DFT results

DFT-HSE06 gives V_O + Cl near the interface of a-Al₂O₃ on a-InGaZnO₄ (0.2 angstroms inside the InGaZnO₄ (amorphous) from interface 1) (remark: one site in one model) a net spin polarization N↑ − N↓ in charge state +1 of 0.00 Bohr magnetons, a length of the shortest bond formed by the Cl atom, with Zn, charge state +1 of 2.31 Å and an intrinsic atomic orbital (IAO) partial charge of Cl in charge state +1 of -0.28 e.

DFT-HSE06 gives O vacancy close to the Si(001)/HfSiO₄ interface (in a-HfSiO₄ at a distance of 0.4 Å from interface 1, where the upper Si(001) surface meets HfSiO₄, position coordinated to 1 Hf and 1 Si) (remark: one site in one model) a net spin polarization N↑ − N↓ in charge state 0 of 0.00 Bohr magnetons and a shortest Si-Hf distance across the vacancy in charge state 0 of 2.79 Å.